Simulation summary

When MgHf2CoNi2Sb3 (Pnma) is calculated with r²SCAN, the maximum local magnetic moment is 0.83 Bohr magnetons, the saturation magnetic polarisation Js is 0.00 T, the absolute DOS spin polarization at EF is 0.00 % and the energy advantage of parallel spin alignment over the best alternative arrangement is -22 meV per magnetic atom. We ran r²SCAN on ErLuTe2 (R-3m) and found that its volume is 27.8 Å^3/atom. When Cu4Hf3O8 (R-3m) is calculated with r²SCAN+U, the formation enthalpy is -2.39 eV per atom. When AlB2 (aluminum diboride) (I41/amd) is calculated with r²SCAN with the coupling to phonons, the Sommerfeld coefficient γ (r2SCAN, SOC-corrected where applicable) is 1.34 mJ/(mol K²). We ran r²SCAN on Ba3GaTe4I (100) (I4/mcm) and found that its E_surf is 0.30 J m⁻². We ran r²SCAN+rVV10 on CuPdBrCl3 (Pbam) and found that its magnetic moment per atom is 0.00 Bohr magnetons per atom. We ran a fit to the RPA's screening (on r²SCAN's bands) on ZnGaAsS (R3m) and found that its inverse screening length is 1.23 Å⁻¹. When Nb5GeSb2 (I4/mcm) is calculated with r²SCAN+rVV10, the volumetric mass density is 8.96 g/cm^3, the energy relative to competing phases is 38 meV/atom, the energy of cohesion is 5.85 eV per atom and the density of states at the Fermi level is 0.56 per eV per atom.